DFT results

We ran DFT-r2SCAN on K2O12SnTe3 (R-3m, No. 166) and found that its m_e* is 0.33 m_e. When Br2Cl2CrRb2 (Cmce, No. 64) is calculated with r²SCAN+U+rVV10, the m_e* is 2.60 m_e. When AgCr2Cs3O8 (P-3m1, No. 164) is calculated with DFT-r2SCAN, the m_e* is 7.20 m_e. We ran r²SCAN+rVV10 on C9H15NO7S (P1, No. 1) and found that its m_e* is 1.20 m_e. When SrPuO5 (C2/c) is calculated with DFT-r2SCAN, the m_e* is 23.00 m_e. We ran r²SCAN+rVV10 on Ba6S14Zn6Zr (I4/mcm, No. 140) and found that its m_e* is 1.60 m_e. When NaSrHfSbO6 (F-43m) is calculated with DFT-r2SCAN, the m_e* is 0.39 m_e. We ran r²SCAN+rVV10 on BrCl2Y2 (C2/m, No. 12) and found that its m_e* is 1.50 m_e. When CoF6RbSb (P3, No. 143) is calculated with r²SCAN+U, the m_e* is 22.00 m_e. When Ca2Cl6InLi (R3, No. 146) is calculated with r²SCAN+rVV10, the m_e* is 1.10 m_e. We ran r²SCAN+rVV10 on K4P2PtS8 (P-1, No. 2) and found that its m_e* is 1.80 m_e. We ran r²SCAN+rVV10 on AuBrGaI3 (P1, No. 1) and found that its m_e* is 0.83 m_e. We ran DFT-r2SCAN on BeH4NO4P (Pna21, No. 33) and found that its m_e* is 0.55 m_e. When K2CuIBr6 (I4/mmm) is calculated with r²SCAN+rVV10, the m_e* is 0.27 m_e. When K3S6Tl2U (P-1, No. 2) is calculated with r²SCAN+rVV10, the m_e* is 5.60 m_e. When F6Ge2Sr (C2/c, No. 15) is calculated with DFT-r2SCAN, the m_e* is 1.20 m_e. We ran r²SCAN+rVV10 on C10H8B2N4F4 (C2/m, No. 12) and found that its m_e* is 1.10 m_e. When BaCa3Se4 (P63/mmc) is calculated with r²SCAN+rVV10, the m_e* is 0.55 m_e. When GaAlN2 (I-42d) is calculated with DFT-r2SCAN, the m_e* is 0.27 m_e. When Ca2MnCr2O8·2H2O (P-1, No. 2) is calculated with r²SCAN+U, the m_e* is 13.00 m_e. We ran DFT-r2SCAN on RbInSnF6 (P312) and found that its m_e* is 1.10 m_e. We ran DFT-r2SCAN on O4TmV (I41/amd, No. 141) and found that its m_e* is 1.20 m_e. We ran r²SCAN+rVV10 on PoSe4Tl4 (C2/m, No. 12) and found that its m_e* is 0.20 m_e. We ran r²SCAN+rVV10 on C4H14N12O2 (P21/c, No. 14) and found that its m_e* is 6.90 m_e. We ran DFT-r2SCAN on LiBiTi2O6 (R3) and found that its m_e* is 3.10 m_e. When AsCoLiO4 (P21/m, No. 11) is calculated with r²SCAN+U, the m_e* is 0.46 m_e. We ran DFT-r2SCAN on N2O5Zr4 (P1, No. 1) and found that its m_e* is 0.98 m_e. When Cl5Li4Na (C2/m, No. 12) is calculated with DFT-r2SCAN, the m_e* is 0.47 m_e. We ran DFT-r2SCAN on CDyF2Sm (P3m1, No. 156) and found that its m_e* is 0.56 m_e. When AcNaPb2Se4 (I4/mmm, No. 139) is calculated with r²SCAN+rVV10, the m_e* is 0.18 m_e. When Cl4KNa3 (Cmmm, No. 65) is calculated with r²SCAN+rVV10, the m_e* is 0.43 m_e. When C10H18O10Sr (P-1) is calculated with r²SCAN+rVV10, the m_e* is 16.00 m_e.